With DFT (PBEsol), we obtain for palladium substituting for nickel (Pd_Ni) in Cu₂NiO₄ (Fddd) (1 in 4) a density of electronic states g(E) within roughly 0.4 eV on either side of the Fermi level of 0.633 states/eV per atom, a spin polarization ratio near the Fermi energy of -15.32 %, a total spin magnetic moment of the cell of 6.696 Bohr magnetons and a largest local spin magnetic moment μ_spin of 1.378 Bohr magnetons.

With vdW-DF-cx, we obtain for Bi₂CoLa₄ (Cmmm) a density of electronic states g(E) within roughly 0.4 eV on either side of the Fermi level of 0.693 states/eV per atom.